Computed values

crystal & case & functional & remark & result \\
\hline
otherwise H-covered Ge(001)-2×1 & reaction SiHCl3(g) → SiHCl2* + Cl* (dissociative adsorption; SiHCl2 goes to the Ge atom and Cl to the B atom) at the two atoms of one dimer (bare Ge and bare B), 2.56 nm² cell & transition-state theory on rev-vdW-DF2//r2SCAN+rVV10 & r2SCAN+rVV10 missed its lab check on barriers & log10(rate/s⁻¹) per free site from the gas at 1 Torr, 300 °C -0.1; log10(rate/s⁻¹) per free site from the gas at 1 Torr, 400 °C 0.0; log10(rate/s⁻¹) per free site from the gas at 1 Torr, 500 °C 0.2; log10 of the surface reaction rate constant in s⁻¹, starting from the adsorbed state, at 300 °C 8.3; log10 of the surface reaction rate constant in s⁻¹, starting from the adsorbed state, at 400 °C 8.8; log10 of the surface reaction rate constant in s⁻¹, starting from the adsorbed state, at 500 °C 9.2 \\
Ge(110), with one H on each top Ge atom & etch step Br2(g) → Br (held as an anion, near the surface but with no covalent bond to it) + Br (on the site's own Ge and its neighbour Ge), with the surface's Ge-Ge (the named bond) parted (the first reaction of Br2 near the Ge-Ge chain bond of (*Ge)(*GeH)2GeBr), 1.36 nm² cell & transition-state theory on rev-vdW-DF2//r2SCAN+rVV10 & r2SCAN+rVV10 missed its lab check on barriers; a lower path may exist; another bond may react more easily & log10(rate/s⁻¹) per free site, from the gas at 1 Torr and 25 °C -3.5; log10(rate/s⁻¹) per free site, from the gas at 1 Torr and 250 °C -1.1; log10(rate/s⁻¹) per free site, from the gas at 1 Torr and 600 °C 0.2; log10 of the surface reaction rate constant in s⁻¹ at 25 °C, from the adsorbed state 0.9; log10 of the surface reaction rate constant in s⁻¹ at 250 °C, from the adsorbed state 5.9; log10 of the surface reaction rate constant in s⁻¹ at 600 °C, from the adsorbed state 8.5 \\